Calculated properties

We ran r²SCAN+rVV10 on the band of the rock of CH3 bonded to N (the 3rd highest in wavenumber of 3 such; 2 modes per cell) at the reacting site after the step O-Hf(C5H5)(NMe2)2* → O-HfH(C5H5)(NMe2)* + MeN=CH2 (earlier: HfCp(NMe2)3 binds at O-H and loses NMe2 as HNMe2) on α-cristobalite SiO2(101) surface with 4.9 single silanol groups per nm² (cell covering 1.6 square nanometres) (remark: such values missed their lab check in r2SCAN+rVV10; the product may have lower forms) and found that its harmonic wavenumber of the band's lowest mode is 1079 cm-1 and its harmonic wavenumber of the band's highest mode is 1093 cm-1.